First-principles data

When Co1 Cu2 Ir2 Rh1 [Pmm2] is calculated with PET-OMat-S (machine-learned potential), the modulus of rigidity (Hill average) is 90.07 GPa, the isotropic Young's modulus in the Voigt–Reuss–Hill (VRH) scheme is 235.0 GPa, the polycrystalline Poisson's ratio ν (Hill average) is 0.305, the polycrystalline longitudinal elastic wave velocity v_l is 4.744 km s⁻¹, the polycrystalline shear wave velocity is 2.514 km s⁻¹ and the θ_D from elastic constants is 355.1 K.
We ran DFT (PBE) on an atomically thin sheet of O1 Sn1 (uniaxial strain ε_xx = +2.4%, x ∥ shortest lattice vector) (remark: doubtful) and found that its m_e* is 1.01 m_e.
We ran DFT (PBE) on Ir2 Mo1 Nb1 O8 [Pm] and found that its spin polarisation of the electronic states near the Fermi level is 27.65 %.
When α-Li2O (at a pressure of 4 GPa) is calculated with DFT (r2SCAN), the unit-cell parameter a is 4.513 Å, the calculated density is 2.159 g/cm³, the average nearest-neighbor distance is 1.954 Å, the d_min(Li–first shell) is 1.954 Å, the longest Li–X distance (X = first-shell neighbor) is 1.954 Å and the change in cell volume is -3.859 %. As measured, Li2O (Fm-3m) at ambient pressure has a density of 2.013 g/cm³ (given as specific gravity). As measured, Li2O (antifluorite, Fm-3m) at ambient pressure has a = 4.619 Å.
When Ba2 Hf1 O6 Pb1 [P4/mmm] (+1.5% isotropic strain within the (001) plane) is calculated with DFT (PBEsol), the cell volume per atom is 15.2 Å3/atom.
We ran PBE0 on Nb1 O10 P1 Ta2 [Amm2] and found that its calculated E_g^dir is 5.595 eV.
When O6 Si2 Ti1 [C2] is calculated with DFT (r2SCAN), the d_min(Ti–first shell) is 1.807 Å and the longest Ti–X distance (X = first-shell neighbor) is 1.810 Å.
We ran PET-OMat-S (machine-learned potential) on Pb2FeTaO6 [P4/mmm] and found that its lowest zone-center optical phonon frequency (negative if imaginary) is -89.46 cm⁻¹.
We ran revPBE+D3 on Bi1 Sb1 Se2 Te1 [R3m] (-1.5% isotropic strain within the (0001) plane) and found that its cell volume per atom is 29.2 Å3/atom.
We ran DFT (PBEsol) on As1 H1 Sr2 [P4/mmm] (remark: doubtful) and found that its average DOS within approximately ±0.2 eV of the Fermi level is 0.054 states/eV per atom.
When Fe2Si [P-3m1] is calculated with DFT (r2SCAN) (remark: doubtful: it includes the strain energy of another functional's geometry), the E_form is -0.18 eV/atom. When Fe2Si (phase not stated) is measured, the formation enthalpy is -77.9 kJ/mol.
We ran DFT (PBEsol) on C1 N8 Si5 [I-4] (-1.5% strain applied along the [001] axis) and found that its cell volume per atom is 8.9 Å3/atom.
We ran DFT (PBEsol) on MnP-type FeAs [Pnma] and found that its highest spin magnetic moment among all atomic sites is 0.911 Bohr magnetons. Measurements on it find an ordered moment of 0.5 μB (MnP type, for Fe, double-helical spin order).
We ran PET-OMat-S (machine-learned potential) on Co5 Ge6 Pt1 Zr1 [Cmm2] and found that its E_form is -0.32 eV/atom.
When Er1 Si2 [P6/mmm] (+1% strain applied along the [0001] axis) is calculated with DFT (PBEsol), the calculated bandgap energy is 0.00 eV.
When NiAs-type PtSb [P63/mmc] is calculated with DFT (PBE), the lowest zone-center optical phonon frequency (negative if imaginary) is 50.05 cm⁻¹.
When Cd4 S2 Se1 Te1 [Cm] (-3% isotropic strain within the (001) plane) is calculated with PET-OMat-S (machine-learned potential), the cell volume per atom is 28.6 Å3/atom.
When Pb1 S1 Se1 Zn1 [P3m1] (+3% strain applied along the [0001] axis) is calculated with DFT-LDA, the cell volume per atom is 23.6 Å3/atom.
We ran DFT (PBEsol) on Ba1 K1 Nb1 O6 Zr1 [F-43m] (+1.6% equibiaxial strain in (001), other strain components zero) and found that its calculated E_g^dir is 2.203 eV.
We ran DFT-LDA on Ba2Sn2Se3Te3 [Cm] and found that its cell volume per atom is 32.8 Å3/atom.
We ran PBE0@PBE on rutile ZnF2 (+2.4% isotropic strain within the (001) plane) and found that its calculated E_g^dir is 6.942 eV. In experiments on unstrained ZnF2 (P42/mnm), the band gap is 7.0 eV.
We ran DFT (r2SCAN) on ordered Ta0.5Nb0.5P [Imm2] (+1% isotropic strain within the (001) plane) and found that its unit-cell parameter a is 3.360 Å, its length of lattice vector b is 3.364 Å, its c lattice constant is 34.04 Å, its calculated density is 8.697 g/cm³, its average nearest-neighbor distance is 2.538 Å and its d_min(Nb–first shell) is 2.541 Å.
We ran MACE-MPA-0 (machine-learned potential) on Mg1 Se3 Zn2 [P3m1] and found that its bulk modulus B is 53 GPa.
When Bi1 Pb1 [C2/m] (+0.8% isotropic strain within the (001) plane) is calculated with DFT (r2SCAN) (remark: doubtful: it relaxed to a cell whose proportions differ from the given one's by over 8%), the cell volume per atom is 34.3 Å3/atom.